Computed values

1. Sr₄H₄BrCl₃ [I4mm]: PBE ρ_calc 3.638 g/cm3, average nearest-neighbor distance 2.711 Å, cell parameter a 5.879 Å, lattice parameter c 14.29 Å, mean nearest-neighbour (NN) distance of bromine for a coordination number of 9 3.224 Å, mean nearest-neighbour (NN) distance of chlorine for a coordination number of 9 3.186 Å
2. LaGe₂NbO₈ [I-4m2]: LDA ρ_calc 5.667 g/cm3, average nearest-neighbor distance 1.828 Å, cell parameter a 6.919 Å, lattice parameter c 6.183 Å, mean nearest-neighbour (NN) distance of germanium for a coordination number of 4 1.753 Å
3. Ge₄Bi₃SbTe₁₀ [Pm]: r²SCAN (remark: doubtful: the k-mesh, or the interpolation on it, may be too coarse) ρ_calc 6.419 g/cm3, average nearest-neighbor distance 2.845 Å, cell parameter a 9.770 Å, unit-cell parameter b 6.050 Å, lattice parameter c 10.14 Å, cell angle beta (conventional cell) 92.42 degrees
4. aluminum indium gallium arsenide Al₃In₅Ga₂As₁₀ [Pm]: r²SCAN ρ_calc 5.023 g/cm3, average nearest-neighbor distance 2.506 Å, cell parameter a 7.205 Å, unit-cell parameter b 4.169 Å, lattice parameter c 17.16 Å, cell angle beta (conventional cell) 98.03 degrees
5. sodium lithium scandium fluoride NaLiSc₂F₈ [P2/m]: PBE ρ_calc 3.102 g/cm3, average nearest-neighbor distance 2.124 Å, cell parameter a 6.413 Å, unit-cell parameter b 3.760 Å, lattice parameter c 6.456 Å, cell angle beta (conventional cell) 110.8 degrees
6. In₃GaAl₄P₆As₂ [Pm]: PBEsol ρ_calc 3.906 g/cm3, average nearest-neighbor distance 2.422 Å, cell parameter a 6.947 Å, unit-cell parameter b 4.007 Å, lattice parameter c 13.30 Å, cell angle beta (conventional cell) 99.99 degrees
7. Li2InGaO4 [P-3m1]: PBE ρ_calc 4.346 g/cm3, average nearest-neighbor distance 1.862 Å, cell parameter a 3.181 Å, lattice parameter c 11.45 Å, mean nearest-neighbour (NN) distance of lithium for a coordination number of 2 1.773 Å
8. HfGe₃O₈ [P2/m]: PBEsol ρ_calc 7.146 g/cm3, average nearest-neighbor distance 1.915 Å, cell parameter a 4.521 Å, unit-cell parameter b 2.971 Å, lattice parameter c 9.072 Å, cell angle beta (conventional cell) 90.31 degrees
9. Cs₂SnGeCl₆ [P4/mmm]: PBEsol ρ_calc 3.590 g/cm3, average nearest-neighbor distance 2.863 Å, cell parameter a 5.372 Å, lattice parameter c 10.74 Å, mean nearest-neighbour (NN) distance of chlorine for a coordination number of 2 2.685 Å
10. Hg₄Te₃Se [P-43m]: PBE ρ_calc 7.450 g/cm3, average nearest-neighbor distance 2.797 Å, cell parameter a 6.556 Å, mean nearest-neighbour (NN) distance of tellurium for a coordination number of 4 2.868 Å, mean nearest-neighbour (NN) distance of selenium for a coordination number of 4 2.754 Å
11. YScGeSiO₇ [P1]: PBE ρ_calc 4.035 g/cm3, average nearest-neighbor distance 1.781 Å, cell parameter a 4.837 Å, unit-cell parameter b 5.551 Å, lattice parameter c 5.615 Å, mean nearest-neighbour (NN) distance of yttrium for a coordination number of 6 2.302 Å
12. Sc₃Hf₂ZrFeTe₂ [Amm2]: PBE ρ_calc 7.771 g/cm3, average nearest-neighbor distance 2.809 Å, cell parameter a 3.627 Å, unit-cell parameter b 13.34 Å, lattice parameter c 7.900 Å, mean nearest-neighbour (NN) distance of zirconium for a coordination number of 2 2.990 Å